Computed values

1. normal Si-Si bond near the SiO2/Si0.25Ge0.75(001) interface (relaxed Si0.25Ge0.75), 0.7 Å into the Si0.25Ge0.75 from interface 2, total charge 0, reaction: Si-Si + H2O → Si-OH + H-Si: RPBE (remark: one path at one site in one model; the bonds that change differ from those named; not checked against measurements) energy of the transition state with respect to the neutral site plus free H2O 2.38 eV, formation energy of the final state from the neutral site and gas-phase H2O 1.02 eV